We ran r²SCAN on an Os substitutional on Fe in B2 CoFe (space group Pm-3m) (1 out of 16) and found that its a is 2.849 Å, its doped-site bond distance d_avg, averaged over the 8 nearest neighbours is 2.500 Å and its volume change per atom is 1.119 %.
When Zr3TiSb2As2 (space group P3m1) is calculated with GGA-PBEsol, the density of electronic states g(E) within roughly 0.4 eV on either side of the Fermi level is 0.361 states/eV per atom.